ordered Mg0.5Hg0.5F3 in R-3, rhombohedral; DFT-r2SCAN; local magnetic moment on Hg 0.60 μ_B; local magnetic moment on F 0.23 μ_B
ScPdGa4 in Cmcm, orthorhombic; DFT-r2SCAN; bare plasma frequency ω_pl 4.29 eV; root-mean-square Fermi velocity 6.83 ×10⁵ m/s; interconnect figure of merit ρλ 19.2 ×10⁻¹⁶ Ω m²; plasma frequency along the direction where it is lowest 3.28 eV; ω_p,max 5.39 eV; resistivity–mean free path product along the best axis 12.3 ×10⁻¹⁶ Ω m²
Ca3Y2NpN6 in C2/m; DFT-r2SCAN; electron effective mass m* 6.50 mₑ
RuIr in P-6m2, hexagonal; DFT-r2SCAN (remark: metallic, and in good metals electrons carry most of the heat); κ_e (Wiedemann–Franz, 300 K) 84 W m-1 K-1; B/G ratio 2.05; longitudinal wave velocity 5.82 km s⁻¹; speed of sound (transverse waves) 3.17 km s⁻¹; average elastic wave velocity v_m 3.53 km s⁻¹; Debye temperature T_D 438 K; minimal lattice thermal conductivity (k_min) 1.2 W m-1 K-1
CuPaSn2S5 in Cmc21, orthorhombic; r2SCAN+SOC; magnitude of the valence-band spin splitting 0.00 meV; spin splitting Δ_CB 14 meV; conduction-band spin-splitting constant α 0.12 eV Å
Y2MnPt3Si4 in P-4m2, tetragonal; DFT-r2SCAN; G-modulus 61.7 GPa; Young's modulus (Y) 162 GPa; Poisson coefficient 0.32; mass per unit volume 9.05 g/cm3; bulk modulus of elasticity 147 GPa; elastic anisotropy index Aᵁ 0.29
Mn2CuAl in P4mm, tetragonal; DFT-r2SCAN; reflectivity (450 nm) 50 %; reflectivity (550 nm) 50 %; reflectivity (633 nm) 50 %; reflectivity (650 nm) 50 %
U2SbO2 in I4/mmm, tetragonal; DFT-r2SCAN; Sb 5p PDOS per atom integrated over occupied states 3.6; band center ε_5p − E_F of occupied Sb states -2.30 eV; O 2p PDOS per atom integrated over occupied states 4.6; band center ε_2p − E_F of occupied O states -5.98 eV
TaVPd14 in P4/mmm, tetragonal; DFT-r2SCAN; D(E_F) with spin-orbit interaction 0.91 per eV per atom
Sr3Ir4Sn4 in I-43m, cubic; DFT-r2SCAN; N(E_F) 0.69 per eV per atom
Au4ZnIn2Sn3 in P3m1, trigonal; DFT-r2SCAN; E_form -0.17 eV per atom
K3Na3VI8 in R-3m; r2SCAN+U+rVV10; E_form -1.39 eV per atom